Computed values

Calculations on Nb4CN3 (Fmm2) with DFT-HSE06 yield a density of electronic states g(E) within roughly 0.4 eV on either side of the Fermi level of 0.314 states/eV per atom, a G$_H$ of 218.9 GPa, a Young's modulus E in the Hill approximation of 539.0 GPa, a frequency of the highest optical mode at Γ in the computed cell of 652.4 cm⁻¹, an energy of mixing ΔE$_{mix}$ (reference states: NbN and NbC, both in space group P-6m2) of -21.55 meV per atom and a Voigt-Reuss-Hill Poisson ratio ν$_{VRH}$ of 0.232.
Calculations on HfScPdAu3 (Imm2) with DFT (LDA) yield a density of electronic states g(E) within roughly 0.4 eV on either side of the Fermi level of 0.351 states/eV per atom.
With DFT-r2SCAN, we obtain for VMo$_2$Co$_9$ (P-3m1) a density of electronic states g(E) within roughly 0.4 eV on either side of the Fermi level of 0.852 states/eV per atom, a frequency of the highest optical mode at Γ in the computed cell of 300.3 cm⁻¹ and an energy of mixing ΔE$_{mix}$ (reference states: VCo$_3$ and MoCo$_3$, both in space group Pm-3m) of 16.61 meV per atom.
Calculations on SrCaLa$_4$C$_2$Sn$_2$ (I4/mmm) with BEEF-vdW yield a density of electronic states g(E) within roughly 0.4 eV on either side of the Fermi level of 0.373 states/eV per atom.
With DFT-PBEsol, we obtain for CoIrNi$_4$Cu$_2$ (I4/mmm) a density of electronic states g(E) within roughly 0.4 eV on either side of the Fermi level of 1.123 states/eV per atom, a spin polarization near E$_F$ of -23.57 %, a G$_H$ of 103.6 GPa, a Young's modulus E in the Hill approximation of 269.1 GPa, a frequency of the highest optical mode at Γ in the computed cell of 282.2 cm⁻¹ and a maximum atom-resolved spin moment of 1.654 Bohr magnetons.
With r2SCAN-L, we obtain for RuAl$_2$ (I4/mmm) a density of electronic states g(E) within roughly 0.4 eV on either side of the Fermi level of 0.206 states/eV per atom.
With DFT-PBEsol, we obtain for BaPtGaSn2 (Fmm2) a density of electronic states g(E) within roughly 0.4 eV on either side of the Fermi level of 0.360 states/eV per atom.
With DFT-PBEsol, we obtain for Ba$_6$SrCa$_2$Zn$_3$ (Cmm2) (+3% isotropic strain within the (001) plane) a density of electronic states g(E) within roughly 0.4 eV on either side of the Fermi level of 1.201 states/eV per atom and a ⟨σ$_∥$⟩ (tension positive) of 0.890 GPa.
Calculations on Mg2Ru2O8ClF (Cm) with DFT-r2SCAN yield a density of electronic states g(E) within roughly 0.4 eV on either side of the Fermi level of 0.368 states/eV per atom, a spin polarization near E$_F$ of 86.68 %, a frequency of the highest optical mode at Γ in the computed cell of 938.2 cm⁻¹ and a maximum atom-resolved spin moment of 0.450 Bohr magnetons.
With DFT-HSE06, we obtain for HfMoSn$_2$S$_8$ (C2/m) (1 GPa) a density of electronic states g(E) within roughly 0.4 eV on either side of the Fermi level of 0.218 states/eV per atom.
With DFT-HSE06, we obtain for MnW$_5$Si$_2$ (P-4m2) a density of electronic states g(E) within roughly 0.4 eV on either side of the Fermi level of 0.357 states/eV per atom, a G$_H$ of 151.7 GPa, a Young's modulus E in the Hill approximation of 388.5 GPa, a frequency of the highest optical mode at Γ in the computed cell of 376.4 cm⁻¹, a Voigt-Reuss-Hill Poisson ratio ν$_{VRH}$ of 0.281 and a longitudinal wave velocity of the polycrystalline aggregate of 5.735 km s⁻¹.
Calculations on Pb$_5$Ge$_4$Si$_3$ (P3m1) with OFR2 yield a density of electronic states g(E) within roughly 0.4 eV on either side of the Fermi level of 0.300 states/eV per atom.